DFT results

ωB97M-V/SMD//B3LYP-D4 gives the third transition state in the aqueous cleavage of the Si-N bond of Si(NH2)2F-NHSiH3 (a cluster model of silicon nitride) by F⁻ with NH4⁺ (3 further explicit waters, etchant at 1 mol/L, its parts already together, associative path; at this point: Si-N breaks) a Si-N Wiberg bond order (bond to the leaving group) of 0.05, an IAO charge on the central Si atom of 1.95 e and an IAO-derived partial atomic charge on the N being displaced of -1.02 e.

HSE06-D3(BJ)//r²SCAN+rVV10 gives the reaction SiH2Cl* → SiH2* + Cl* (decomposition of an adsorbed fragment; the group's Cl moves to a surface Si atom that is three or more bonds from its site, and its Si atom bonds to a surface Si atom that is two bonds from its site) at the two atoms of one dimer (Si-SiH2Cl and Si-Cl) on otherwise clean Si(001)-2×1 at ε∥ = −3.0% (2.22 nm² simulation cell) (remark: not checked against measurements) a ΔEr to the product at the lowest-energy site found of -0.85 eV.

ωB97M-V//PBE0-D3(BJ) predicts that the gas-phase reaction GeMe3(SMe) → GeMe3 + SMe (remark: not checked against measurements) has a bond dissociation energy at 298 K (as an enthalpy) of 325.9 kJ/mol, a ΔG_rxn at 298 K and 1 bar of 277 kJ/mol, a ΔG_rxn at 500 K and 1 bar of 243 kJ/mol and a ΔG_rxn at 700 K and 1 bar of 209 kJ/mol.

r²SCAN+rVV10 predicts that a surface W atom (bonded to 10 W, and to S of the adsorbate; 0.1 Å above the adsorbate-free surface's top heavy atom; one of 2 alike) beside intact adsorbed EtSH on pristine tungsten (110) substrate (coverage 0.88 × 10¹⁴ cm⁻²) (remark: at best metastable, as a reacted form is lower) has a d_min(W–W) of 2.70 angstrom, a d_max(W–W) of 3.19 angstrom and a surface–adsorbate W–S bond length of 2.43 angstrom.

r²SCAN gives Cu interstitial in a-Y2Si2O7 (defect charge +1, ensemble average over cells) (remark: not checked against measurements; a learned potential made the glass) a barrier to diffuse 10 Å from its lowest-energy site of 1.54 eV.

r²SCAN+rVV10 gives one HF molecule in amorphous hydrogenated silicon nitride (SiN:H) with 20 atomic percent hydrogen (simulation cell Si44N62H26) (remark: not checked against measurements; the glass is a bond-switching model; for the intact gas, which may also react with the glass; may be too low, as a cell with no path isn't counted; in some cells one of the path's saddles is unconfirmed, so the barrier may be too low) a median permeation barrier over 3 cells (highest point on the lowest-barrier path through the glass, relative to the free gas) of 0.19 eV, a permeation activation energy EP including zero-point energy (highest point of the easiest path across the glass, gas-phase reference, 3-cell median) of 0.24 eV, a median diffusion barrier over 3 cells (highest point on the lowest-barrier path through the glass, relative to the lowest-energy site) of 0.98 eV and a diffusion activation barrier ED with zero-point vibrational energy (deepest well to the highest point on the easiest path through the amorphous matrix, median for 3 cells) of 0.96 eV.

HSE06 on r²SCAN geometries gives a Ga atom (neighbours O at 1.84, 1.84, 1.86 and 1.88 Å; nearest metal Ga at 3.01 Å; 4.28 Å from the defect) at interstitial H (charge 0; as H on metal; nearest metals Zn at 1.8 Å, Zn at 2.3 Å, Ga at 2.5 Å, Ga at 2.9 Å and Ga at 3.1 Å) in amorphous Ga-Zn-O with Ga:Zn = 5:1 (remark: a learned potential made the glass; this method's Ga and In couplings were 30 to 70% too small in two measured radicals; the isotropic part lacks core polarization; this form is never the stable one in HSE06) an a_iso for ⁶⁹Ga of 34.5 MHz, a gallium-69 principal hyperfine value of least magnitude of 32.0 MHz, a ⁶⁹Ga hyperfine coupling Ayy (intermediate-magnitude principal value) of 32.2 MHz and a ⁶⁹Ga HFC tensor principal value of greatest magnitude of 39.4 MHz.

PBEsol gives ZnPd5P (space group P4/mmm, No. 123) (remark: not checked against measurements) a square of the intraband plasma energy along the a axis of 18.6 eV² and a square of the intraband plasma energy along the c axis of 25.1 eV².

PBEsol ΔSCF on r²SCAN+rVV10 geometries predicts that a B atom (bonded to 4 H and B; 2.5 Å above the adsorbate-free surface's top heavy atom) of intact adsorbed B2H6 on O(2×1)/Mo(110) with threefold-hollow adsorption at θ_O = 0.5 (coverage 0.89 × 10¹⁴ cm⁻²) (remark: its lab check passed, but had no case like this; at best metastable, as a reacted form is lower) has a BE(B 1s) relative to the Fermi edge with single-line experimental calibration of 189.90 eV.

rev-vdW-DF2//r²SCAN+rVV10 gives the reaction O-H* + Ru(cymene)(chd) → O-Ru(cymene)(chd·H)* (Ru(cymene)(chd) = (1,3-cyclohexadiene)(p-cymene)ruthenium) on amorphous Al2O3 with 7.2 OH/nm² (1.11 nm² periodic slab model) (remark: not checked against measurements; one patch of a glass that a learned potential made; the slab has a lower form) a reaction energy to the adsorbed products, relative to the separated reactants of -0.38 eV.

transition-state theory on r²SCAN-D4//PBE0-D3(BJ) predicts that the gas-phase reaction Ge(NMe2)4 + NH3 → Ge(NH2)(NMe2)3 + HNMe2 (remark: not checked against measurements; the barrier from the reactants' complex may be much higher) has a log10 of the pseudo-first-order rate coefficient (s⁻¹) at 200 °C under 100 Pa of the co-reactant of -9.5, a log10 of the pseudo-first-order rate coefficient (s⁻¹) at 300 °C under 100 Pa of the co-reactant of -7.4 and a log10 of the pseudo-first-order rate coefficient (s⁻¹) at 400 °C under 100 Pa of the co-reactant of -5.8.

rev-vdW-DF2 gives an ordered monolayer of the thiol C18H38S (R-SH → RS* + H*, R = octadecyl, H* on a surface anion) on pristine anatase TiO2(101) (areal density 2.58 nm⁻², 1-molecule supercell) (remark: this kind of calculation missed its lab check; such changes were mostly too negative; protons moved, so the layer isn't quite the equation's product) a ΔWF upon coating (vacuum-level offset, band bending not included) of -1.30 eV.